DFT results

tetragonal BaO5PtSm2 (P4/mbm), Pt monovacancy
functional: r2SCAN with HSE06 band edges
remark: further charges may be stable; 4f levels left out
(2+/0) thermodynamic transition level above the valence band edge: 0.23 eV
(2+/0) thermodynamic transition level below the conduction band edge: 3.67 eV
(0/2-) thermodynamic transition level above the valence band edge: 0.47 eV
(0/2-) thermodynamic transition level below the conduction band edge: 3.43 eV

orthorhombic PdSn4 (110) (Ccce), Sn termination above Sn and Pd
functional: DFT (r2SCAN)
outward shift δz of outer Sn atoms with respect to mid-slab: -0.25 angstrom